First-principles data

Crystal  Case  Functional  Remark  Thermochemical onset at 0 K [eV]
gas-phase dissociative electron attachment e⁻ + i-C3F7 → C3F6⁻ + F  parent molecule: heptafluoroisopropyl radical  B2GP-PLYP-D3(BJ)//ωB97X-D3(BJ)  not checked against measurements  2.51
O⁻ + NO2⁺ ion-pair channel of gas-phase NO3 under electron impact  parent molecule: the neutral radical of the nitrato ligand  B2GP-PLYP-D3(BJ)//ωB97X-D3(BJ)  not checked against measurements  10.02
gas-phase dissociative electron attachment e⁻ + SnMe2(vinyl) → SnMe2⁻ + C2H3  -  PBE0-D3(BJ)//ωB97X-D3(BJ)  not checked against measurements  1.25
dissociative (e,2e) reaction of gas-phase MnI(CO)4 leading to neutral Mn(CO)4 and the I⁺ ion  -  r²SCAN-D4//ωB97X-D3(BJ)  not checked against measurements; includes a large, rough spin-orbit shift; a ground state's spin is unsure  13.17
dissociative electron capture by gaseous YH2(OH) to give YH(OH)⁻ and atomic hydrogen  -  PBE0-D3(BJ)//ωB97X-D3(BJ)  not checked against measurements  2.13
the gas-phase dissociative electron attachment e⁻ + CoMe(CO)2 → CoMe(CO)⁻ + CO  -  B2GP-PLYP-D3(BJ)//ωB97X-D3(BJ)  not checked against measurements  0.42
gas-phase ion-pair formation e⁻ + BMeI2 → BMeI⁺ + I⁻ + e⁻  -  PBE0-D3(BJ)//ωB97X-D3(BJ)  not checked against measurements  7.12
the gas-phase dissociative electron attachment e⁻ + AsH2(NEtMe) → AsH(NEtMe) + H⁻  -  ωB97M-V//ωB97X-D3(BJ)  not checked against measurements  2.05